DFT results

Compound	Symmetry	System	Method	avg. 1NN radial relaxation around the defect (+ outward, − inward) [Å]	Displacement d_max of the most displaced host atom [Å]
La10In3Sb3	No. 189	neutral In_La (14-fold site), cell size N_atoms = 32	r2SCAN meta-GGA	-0.036	0.441
Ti2MoRh9	P4/mmm	neutral Ti vacancy, 48-atom cell	r2SCAN meta-GGA	-0.015	0.056
EuZn	P4/mmm	neutral Eu vacancy, 32-atom cell	DFT (PBEsol)	-0.002	0.071
half-Heusler YbPtSb	-	neutral V_Pt, cell size N_atoms = 24	r2SCAN meta-GGA	-0.071	0.248
NbOBrI2	No. 12	neutral V_Br, cell size N_atoms = 30	r2SCAN+rVV10	0.488	0.505
ordered Sr0.25Ca0.75Au	No. 123	neutral V_Ca (site 2 of 3), cell size N_atoms = 32	r2SCAN meta-GGA	0.035	0.223
Tl5Te2Br	I4/mcm	neutral Te-on-Br antisite, 32-atom cell	r2SCAN meta-GGA	-0.087	0.101
ScPdAuAg	No. 119	neutral Sc_Au, cell size N_atoms = 32	r2SCAN meta-GGA	0.019	0.163
WTi2VC4	No. 166	neutral Vac_C (next to 3 Ti and 3 V), cell size N_atoms = 32	r2SCAN meta-GGA	0.092	0.108
MgB2C2	Pnnm	neutral C-on-B antisite, 60-atom cell	r2SCAN meta-GGA	-0.071	0.146
Mo6PtAg	No. 200	neutral V_Pt, cell size N_atoms = 32	r2SCAN meta-GGA	-0.074	0.074
TaNb7As3P5	No. 5	neutral V_As (next to 6 Nb), cell size N_atoms = 32	r2SCAN meta-GGA	-0.006	0.049
MgY2ScC	No. 123	neutral Mg_Y, cell size N_atoms = 40	r2SCAN meta-GGA	0.049	0.094
Cs2TaOCl5	No. 107	neutral V_Cs, cell size N_atoms = 36	r2SCAN meta-GGA	0.064	0.256
TiCu2Al	No. 99	neutral V_Al (site 1 of 3), cell size N_atoms = 48	r2SCAN meta-GGA	-0.098	0.292
Fr2Ni3S4	Fmmm	neutral Ni vacancy (site 1 of 2), 36-atom cell	r2SCAN meta-GGA	0.127	0.160
Mg2Au9Ag	No. 123	neutral V_Ag, cell size N_atoms = 48	r2SCAN meta-GGA	-0.056	0.068
BaLaAl2O6	Fm-3m	neutral O vacancy, 40-atom cell	r2SCAN meta-GGA	0.178	0.178
Rh4PtAl5	P4/mmm	neutral Al vacancy (site 3 of 3), 40-atom cell	r2SCAN meta-GGA	-0.023	0.119
Ca2NiAuN	P4/mmm	neutral N vacancy, 30-atom cell	r2SCAN meta-GGA	-0.044	0.044
Ba2ScPd4Sb3	P-4m2	neutral Ba vacancy, 30-atom cell	r2SCAN meta-GGA	-0.035	0.194
KAlSiO4	No. 82	neutral Si_Al, cell size N_atoms = 28	r2SCAN meta-GGA	-0.123	0.189
Mg5ZnO6	P-3m1	neutral O vacancy (site 3 of 3), 48-atom cell	r2SCAN meta-GGA	-0.037	0.121
TiSnPt2S8	No. 10	neutral S_Pt (site 2 of 2), cell size N_atoms = 24	r2SCAN+rVV10	0.058	0.065